Q: What does r2SCAN on HSE06 geometries give for the Sr_Hf-V_O associate in ferroelectric orthorhombic HfO₂ (charge +1, spin 1/2, on the O site with 3 Hf at a mean 2.10 Å, about C1 symmetry, nucleus: Hf with 7 O at 2.05 to 2.26 Å, 2.08 Å from the atom with the most spin) (remark: this charge is never the stable one; the electron may be partly the host's own)?
A: The local spin population from Voronoi analysis is -0.012 electrons.